DFT results

Crystal	Space group	System	Theory	Electron affinity χ [eV]
HfVO<sub>4</sub> (010)	C2/m	HfVO<sub>4</sub>-terminated, with HfVO<sub>4</sub> beneath, from the bulk band edges	r2SCAN+U	4.2
InAl<sub>4</sub>Sb<sub>5</sub> (010)	Imm2	AlSb-terminated, with AlSb, AlSb and AlSb beneath, from the bulk band edges	HSE	3.5
hexagonal zinc metatitanate (10-14)	-	O-terminated, with 2 O beneath, from the bulk band edges	r²SCAN	4.1
Ca2HfS4	Cmmm	(201) surface, ending in S over Ca2HfS2, from the bulk band edges	r²SCAN	3.4
C<sub>20</sub>H<sub>12</sub>Cd<sub>3</sub>N<sub>14</sub>S<sub>6</sub> (001)	P-1	terminated by S (out of NS), with 2 H (out of H<sub>2</sub>N), C, 2 C, N (out of H<sub>2</sub>N), CN, H, N (out of NS) and Cd beneath, from the bulk band edges	r2SCAN+rVV10	4.1
Na<sub>2</sub>CdCl<sub>4</sub> (111)	Pbam	Cl-terminated, with Cl and Na beneath, from the bulk band edges	HSE	2.9
Zn<sub>3</sub>Mn<sub>3</sub>O<sub>8</sub> (20-1)	C2/m	Zn-terminated, with Zn and O beneath, from the bulk band edges	HSE	4.7
Y2WO6	P2/c	(001) surface, ending in half a plane of Y over 2 O, from the bulk band edges	r²SCAN	2.6